SCAN+rVV10 run on Zn₂TaN₃ (#36), (1 0 0) face, 4.9 Å film finished: electron affinity χ = 3.25 eV
PBEsol run on copper gallium ditelluride (CuGaTe₂) (#156), (11-20) face, 6.4 Å film finished: electron affinity χ = 4.48 eV
HSE06 run on SrMg₂H₆ (#162), (11-20) face, 10.2 Å film (remark: doubtful: the cells may differ in a second way, such as a distortion that only some of them made, so their differences needn't come from the stated change) finished: electron affinity χ = 2.04 eV
HSE06 run on NaFeGe2O6 (C2/c), (110) surface, 13.1 Å film (remark: not the ground state) finished: electron affinity χ = 4.31 eV
MS-PBEl run on MgCdS₂ (#33), (1 0 0) face, 3.5 Å film finished: electron affinity χ = 2.82 eV
r²SCAN run on RbLiZnO₂ (#12), (1 1 0) face, 12.7 Å film finished: electron affinity χ = 1.33 eV
HISS run on GaAlP₂ (#10), (0 0 1) face, 19.4 Å film finished: electron affinity χ = 3.76 eV
r2SCAN+D3(BJ) run on ScSe₂ (#2), 2D sheet, 1 layer finished: electron affinity χ = 4.42 eV
PBEsol run on CsVS3, (100) film, about 10 Å thick (on the ordered crystal's own axes), with O for the outermost S finished: electron affinity χ = 3.56 eV
r²SCAN run on Ag2SiTe3 (P21/c), (010) surface, 7.3 Å film finished: electron affinity χ = 4.57 eV
r2SCAN+D3(BJ) run on Sb₄Se₃Te₃ (#8), 2D sheet, 1 layer (remark: doubtful) finished: electron affinity χ = 4.48 eV
HSE06 run on cadmium orthostannate (Cd₂SnO₄) (#12), (1 1 0) face, 12.5 Å film finished: electron affinity χ = 4.95 eV
HSE06 run on Mg₂SeTe (#160), (11-20) face, 15.3 Å film finished: electron affinity χ = 3.22 eV
BLYP run on CaZnPH (#186), (11-20) face, 6.0 Å film finished: electron affinity χ = 2.55 eV
HSE06 run on Rb₂CuVS₄ (#70), (0 1 0) face, 13.2 Å film finished: electron affinity χ = 3.08 eV
r²SCAN run on Zn₂SiF₈ (#12), (0 1 0) face, 9.7 Å film finished: electron affinity χ = 4.37 eV
LDA run on Cd₄S₃Se (#12), (0 1 0) face, 3.9 Å film finished: electron affinity χ = 4.54 eV
r²SCAN run on Sc₄GaN₅ (#71), (0 0 1) face, 7.8 Å film finished: electron affinity χ = 2.61 eV
HSE06 run on PbO (Pnma), sheet, 4 layers finished: electron affinity χ = 2.41 eV
sX-LDA run on AcAt₃ (#176), (0001) face, 7.4 Å film finished: electron affinity χ = 3.72 eV
r²SCAN run on Cs₂HgClBr₃ (#71), (1 0 0) face, 5.4 Å film finished: electron affinity χ = 3.70 eV
vdW-DF-C09 run on MgTl₂Cl₄ (#12), (0 1 0) face, 9.5 Å film finished: electron affinity χ = 2.90 eV
HSE06 run on CuNbO3 (P-1), (010) surface, 4.5 Å film finished: electron affinity χ = 4.03 eV
HSE06 run on strontium tin oxide (SrSnO₃) (#167), (11-20) face, 11.5 Å film finished: electron affinity χ = 4.22 eV
r²SCAN run on Pb5Se2Te3 (R-3m), (11-20) surface, 8.9 Å film finished: electron affinity χ = 3.64 eV
HISS+SOC run on AgBiF4 (I41md), (100) surface, 11.5 Å film finished: electron affinity χ = 3.52 eV
HSE06 run on CsRb₄I₅ (#71), (0 0 1) face, 13.0 Å film finished: electron affinity χ = 1.50 eV
HISS run on σ-Ni2P2O7 (P21/c), (010) surface, 9.8 Å film (remark: not the ground state) finished: electron affinity χ = 3.30 eV
HISS+SOC run on Hf₂PtSe₃Te₃, 2D sheet finished: electron affinity χ = 4.36 eV
HISS run on Li₂CaBr₄ (#12), (1 1 0) face, 12.1 Å film finished: electron affinity χ = 2.13 eV
HSE12s+SOC run on Sr₂HfS₄ (#55), (1 0 0) face, 10.9 Å film finished: electron affinity χ = 3.43 eV
PBEsol run on Hf₂SnS₆, point defect Va_Hf⁰ in a sheet, 36-atom cell finished: electron affinity χ = 5.64 eV